First-principles data

formula & system & method & remark & result \\
\hline
surface-bound SiH on the (100) facet of rhodium & 1.16 nm² surface supercell & RPBE//rev-vdW-DF2 & lies above a mixture of thinner and denser layers in rev-vdW-DF2 & E_form per adsorbate (mean, 2.6 nm⁻², reference states SiH₄(g), H₂(g)) -2.14 eV \\
an adlayer of Al(CH3) on Ir(100) & 1.19 nm² cell & rev-vdW-DF2 & not checked against measurements & average formation energy per adsorbed species at 0.8 per square nanometre, referred to solid aluminum and the gases CH₄ and H₂ -2.23 eV; average formation energy per adsorbed species at 6.7 per square nanometre, referred to solid aluminum and the gases CH₄ and H₂ -2.39 eV; average formation energy per adsorbed species at 8.4 per square nanometre, referred to solid aluminum and the gases CH₄ and H₂ -2.14 eV; average formation energy per adsorbed species at 9.2 per square nanometre, referred to solid aluminum and the gases CH₄ and H₂ -1.97 eV; average formation energy per adsorbed species at 10.1 per square nanometre, referred to solid aluminum and the gases CH₄ and H₂ -1.83 eV \\